DFT results

a-(ZnO)<sub>0.667</sub>(Ga<sub>2</sub>O<sub>3</sub>)<sub>0.149</sub>(SnO<sub>2</sub>)<sub>0.184</sub>
functional: r2SCAN with HSE06's shift
remark: a learned potential made the glass
refractive index at 633 nm: 2.000

a-(In<sub>2</sub>O<sub>3</sub>)<sub>0.227</sub>(GeO<sub>2</sub>)<sub>0.319</sub>(SnO<sub>2</sub>)<sub>0.245</sub>(ZnO)<sub>0.209</sub>
functional: r2SCAN with HSE06's shift
remark: a learned potential made the glass
refractive index at 633 nm: 1.985

a-(In<sub>2</sub>O<sub>3</sub>)<sub>0.566</sub>(Ga<sub>2</sub>O<sub>3</sub>)<sub>0.204</sub>(HfO<sub>2</sub>)<sub>0.23</sub>
functional: r2SCAN with HSE06's shift
remark: a learned potential made the glass
refractive index at 633 nm: 2.060

amorphous Al95La5 oxynitride with 50% N
functional: r2SCAN with HSE06's shift
remark: a learned potential made the glass
refractive index at 633 nm: 1.934